Computed values

CdTe (F-43m), in shear on (111) along [-1-12], other stresses relaxed; HSE06 on r2SCAN geometries (remark: past the first instability in r2SCAN; on a coarse k-mesh that may miss the band edges); band gap at the r2SCAN maximum stress: 0.85 eV
AlAs (F-43m, #216), under (110)[1-10] shear, all other stress components relaxed; r²SCAN (remark: on a k-mesh that may miss the band edges); calculated band-gap energy under 17.5% shear deformation: 0.94 eV; calculated band-gap energy under 21% shear deformation: 0.71 eV; calculated band-gap energy under 24.5% shear deformation: 0.45 eV; calculated band-gap energy under 28% shear deformation: 0.16 eV; calculated band-gap energy under 31.5% shear deformation: 0.00 eV; calculated band-gap energy under 35% shear deformation: 0.00 eV
ZnO (P63mc), wurtzite structure, in tension along [2-1-13], other stresses relaxed; HSE06 on r2SCAN geometries (remark: on a coarse k-mesh that may miss the band edges); band gap at the r2SCAN maximum stress: 1.98 eV
LiTaO3 (R3c, #161), cleavage along the (01-12) plane, structure type: LiNbO3, bulk layer spacing at the cut: 1.03 Å, terminations of the two faces: Li/O; r²SCAN (remark: on a k-mesh that may miss the band edges); calculated band gap at a rigid opening of 0.15 Å: 4.07 eV; calculated band gap at a rigid opening of 0.3 Å: 3.66 eV; calculated band gap at a rigid opening of 0.45 Å: 3.26 eV; calculated band gap at a rigid opening of 0.6 Å: 2.90 eV; calculated band gap at a rigid opening of 0.8 Å: 2.47 eV; calculated band gap at a rigid opening of 1.05 Å: 2.02 eV
CrSi2 (P6222, #180), C40 crystal, stretched in the [2-1-10] direction, cell otherwise free to relax; r²SCAN (remark: on a coarse k-mesh that may miss the band edges); band gap at the r2SCAN maximum stress: 0.00 eV
ZnTe (F-43m, #216), cleavage along the (110) plane, cleavage across an interplanar gap of 2.16 Å, exposing Zn and Te atoms on each side; r²SCAN (remark: on a k-mesh that may miss the band edges); calculated band gap at a rigid opening of 1.4 Å: 1.42 eV; calculated band gap at a rigid opening of 1.9 Å: 1.37 eV; calculated band gap at a rigid opening of 2.6 Å: 1.35 eV; calculated band gap at a rigid opening of 3.6 Å: 1.37 eV
AlN (P63mc, #186), cleavage along the (10-11) plane, w-structure, cut plane between atomic layers spaced by 0.39 Å, Al termination on both sides; r²SCAN (remark: on a k-mesh that may miss the band edges); calculated band gap at a rigid opening of 0.15 Å: 4.81 eV; calculated band gap at a rigid opening of 0.3 Å: 4.57 eV; calculated band gap at a rigid opening of 0.45 Å: 4.19 eV; calculated band gap at a rigid opening of 0.6 Å: 3.70 eV; calculated band gap at a rigid opening of 0.8 Å: 2.96 eV; calculated band gap at a rigid opening of 1.05 Å: 2.05 eV
SrF2 (Fm-3m), cleavage on the (111) plane, fluorite-type structure, cut between atomic planes 1.67 Å apart, with F outermost on both sides; r²SCAN (remark: on a k-mesh that may miss the band edges); calculated band gap at a rigid opening of 1.05 Å: 7.08 eV; calculated band gap at a rigid opening of 1.4 Å: 6.98 eV; calculated band gap at a rigid opening of 1.9 Å: 6.90 eV; calculated band gap at a rigid opening of 2.6 Å: 6.91 eV; calculated band gap at a rigid opening of 3.6 Å: 7.02 eV
Ge (Fd-3m, #227), ordered Al-for-Ge substitution (1 per 16 Ge sites), Ge15Al (F-43m), uncharged cell, stretched in the [111] direction with all other strains free to relax; HSE06 on r2SCAN geometries (remark: on a coarse k-mesh that may miss the band edges); bandgap between the highest occupied and lowest unoccupied states at the maximum of the r2SCAN stress–strain curve (zero if the guest species contributes free carriers): 0.00 eV
AlSb (F-43m), in tension along [110], other stresses relaxed; HSE06 on r2SCAN geometries (remark: on a coarse k-mesh that may miss the band edges); band gap at the r2SCAN maximum stress: 0.00 eV